Calculated properties

[r²SCAN] Zn2Sr2As3 [C2/m, #12], Cd_Zn (site 1 of 2), 1 in every 12 substituted: unit-cell edge length a = 16.32 Å, lattice constant b = 4.300 Å, c lattice constant = 12.01 Å, mean distance between the dopant and its 4 nearest neighbours = 2.699 Å, lattice volume change on a per-atom basis = 0.876 %
[r²SCAN] willemite-II silicon nitride [I-43d, #220], O_N, 1 in every 16 substituted: unit-cell edge length a = 6.459 Å, mean distance between the dopant and its 3 nearest neighbours = 1.818 Å, lattice volume change on a per-atom basis = 0.823 %
[r²SCAN] MgHgSe2 [P21/m]: unit-cell edge length a = 4.046 Å, lattice constant b = 6.862 Å, c lattice constant = 7.128 Å, β angle of the conventional unit cell = 91.37 deg
[r²SCAN] Al7InAs8 [Pmm2, #25]: unit-cell edge length a = 4.050 Å, lattice constant b = 8.104 Å, c lattice constant = 11.46 Å